Calculated properties

- CH$_{2}$C(CH$_{2}$)N adsorbate on the Hf/N-terminated HfN(100) facet: rev-vdW-DF2 shortest C-Hf distance (adsorbate C, surface Hf) 2.44 Å, shortest N-Hf distance (adsorbate N, surface Hf) 2.24 Å, adsorbate C–H bond length 1.10 Å, intramolecular C–C bond length of the adsorbed species 1.46 Å, adsorbate C–N bond length 1.35 Å